Simulation summary

When the (110) surface of SrCO3 [Pnma] (5.6 Å film) is calculated with DFT-PBE, the surface energy is 0.48 J/m2.

When the (110) surface of zinc-blende HgSe [F-43m] (6.5 Å film) is calculated with PBEsol+D3 (remark: doubtful: it includes the strain energy of another functional's geometry), the surface energy is 0.37 J/m2.

We ran MACE-MPA-0+D3(BJ) (machine-learned potential) on a (11$\bar{2}$0)-oriented GaAl$_2$Sb$_3$ surface [P3m1] (film 8.7 angstroms in thickness) and found that its surface energy is 0.70 J/m2.

When a (11$\bar{2}$0)-oriented PbFCl surface [P6$_3$/mmc] (film 6.4 angstroms in thickness) is calculated with DFT (LDA) (remark: doubtful: it includes the strain energy of another functional's geometry), the surface energy is 0.61 J/m2.

We ran DFT-PBEsol on a (0001)-oriented β-silicon nitride surface [P6$_3$/m] (film 7.3 angstroms in thickness) and found that its surface energy is 2.90 J/m2. As measured, Si3N4 (phase not stated) has a mean surface energy of 1.8 J/m² (powder, clean, not oxidised).

We ran DFT-r2SCAN on a (010)-oriented Zn$_3$S$_2$Se surface [Imm2] (film 5.8 angstroms in thickness) and found that its surface energy is 0.57 J/m2.

When a (10$\bar{1}$0)-oriented ordered Hg$_{0.5}$Cd$_{0.5}$S surface [P6$_3$mc] (film 10.8 angstroms in thickness) is calculated with DFT-PBEsol, the surface energy is 0.37 J/m2.

When a (11$\bar{2}$0)-oriented TiSiC$_2$ surface [P3m1] (film 6.5 angstroms in thickness) is calculated with DFT-PBEsol, the surface energy is 2.09 J/m2.

We ran MACE-MPA-0 (machine-learned potential) on the (100) surface of ZrO2 [Pca21] (10.6 Å film) (remark: doubtful: the cells may differ in a second way, such as a distortion that only some of them made, so their differences needn't come from the stated change) and found that its surface energy is 1.03 J/m2. As measured, ZrO2 (monoclinic, P21/c) has a mean surface energy of 1.9 J/m² (surface enthalpy, derived from calorimetric data).

We ran vdW-DF-cx on the (100) surface of CoCu [C2/m] (16.2 Å film) (remark: doubtful: it includes the strain energy of another functional's geometry) and found that its surface energy is 2.44 J/m2.

We ran PET-OMat-S (machine-learned potential) on a (11$\bar{2}$0)-oriented ordered Mg$_{0.5}$Zn$_{0.5}$Te surface [R3m] (film 8.8 angstroms in thickness) and found that its surface energy is 0.25 J/m2.

When a (0001)-oriented hexagonal niobium disilicide surface (film 8.8 angstroms in thickness) is calculated with PET-MAD-S 1.6 (machine-learned potential), the surface energy is 2.25 J/m2.

We ran rev-vdW-DF2 on a (010)-oriented ZrTa$_2$C$_3$ surface [Pmmn] (film 6.8 angstroms in thickness) (remark: doubtful: it includes the strain energy of another functional's geometry) and found that its surface energy is 1.90 J/m2.

When the (110) surface of Pt2CdZn [P4/mmm] (8.2 Å film) is calculated with DFT-r2SCAN, the surface energy is 1.50 J/m2.

When the (101) surface of MnSi2 [I4/mcm] (9.0 Å film) is calculated with DFT-PBE (remark: doubtful), the surface energy is 1.69 J/m2.

When the (110) surface of ZnTe [F-43m] (8.6 Å film) is calculated with SevenNet-l3i5 (machine-learned potential), the surface energy is 0.22 J/m2. Experimentally, it has a surface energy of 0.56 J/m² ((110) face, fracture energy, fracture experiments).

We ran WC on the (100) surface of CoNiAl2 [P21] (13.7 Å film) and found that its surface energy is 2.15 J/m2.

When the (010) surface of Li3Mg2 [C2/m] (9.6 Å film) is calculated with DFT-PBE, the surface energy is 0.58 J/m2.

When a (001)-oriented rutile nickel difluoride surface (film 6.1 angstroms in thickness) is calculated with DFT-PBEsol (remark: doubtful), the surface energy is 0.86 J/m2.

We ran DFT-PBE on the (11-20) surface of Li2TaNbO6 [R-3] (10.3 Å film) (remark: doubtful: it includes the strain energy of another functional's geometry) and found that its surface energy is 0.92 J/m2.

We ran DFT-PBE on a (111)-oriented Co$_3$Al surface [Pm$\bar{3}$m] (film 8.1 angstroms in thickness) (remark: doubtful: it includes the strain energy of another functional's geometry) and found that its surface energy is 1.73 J/m2.

When the (10-10) surface of Mg2SnS3 [P-3m1] (9.8 Å film) is calculated with WC (remark: doubtful: it includes the strain energy of another functional's geometry), the surface energy is 0.91 J/m2.

When a (100)-oriented Ga$_2$AlNAs$_2$ surface [Imm2] (film 5.6 angstroms in thickness) is calculated with DFT-PBEsol, the surface energy is 0.84 J/m2.

When the (110) surface of Na2BrCl [P4/mmm] (11.5 Å film) is calculated with PBE+D3 (remark: doubtful: it includes the strain energy of another functional's geometry), the surface energy is 0.29 J/m2.